First-principles data

Mo on Si's site in 4H-SiC (space group P63mc) (4H polytype, charge +2, on the Si site with 4 C at 1.89 to 1.90 Å, atom: Si with 4 C at 1.87 to 1.94 Å, 3.1 Å from the defect) was studied in r2SCAN ΔSCF (remark: such values missed their lab check; the frozen core may make Si's shifts 10 to 20% too large), where its Si 2p XPS chemical shift vs. the equivalent site in the defect-free crystal equals 0.92 eV, its ΔE_B(Si 2p) relative to the perfect-crystal Si site average equals 0.90 eV, its initial-state contribution to the Si 2p core-level shift relative to the same site in the perfect crystal equals 0.98 eV and its screening contribution to the Si 2p binding-energy shift with respect to the corresponding site in the pristine crystal equals -0.06 eV.